First-principles data

| compound | symmetry | system | functional | result |
|---|---|---|---|---|
| K6MnTe4 | P63mc | spins alternating (0001) planes | SCAN | maximum site-projected spin moment 4.236 μB |
| BaSr2P2O8 | R-3m | +1.5% biaxial strain in the (0001) plane | SevenNet-l3i5+D3(BJ) (machine-learned potential) | energy relative to the unstrained structure 2.936 meV/atom; average in-plane stress (tensile positive) 2.274 GPa |
| HfN$_3$NbTi | I4mm, No. 107 | +1.5% isotropic strain within the (110) plane | DFT (PBEsol) | atomic volume 10.8 Å³ per atom |
| KAlTi2O6 | Amm2 | on the lattice of KAlZr2O6 | DFT (PBEsol) | average nearest-neighbor distance 1.906 angstrom; average of the 4 shortest interatomic distances from the Ti site 1.894 angstrom |